Benchmark for OsAsSe (P21/c)

### Density
| source | value | notes |
|---|---|---|
| r²SCAN+rVV10 | 10.69 g/cm³ | calculated |
| hybrid DFT (HSE06) | 10.88 g/cm³ | calculated |
| DFT (r2SCAN) | 10.68 g/cm³ | calculated |
| expt. | 10.77 g/cm³ | arsenopyrite type, 298 K, X-ray density |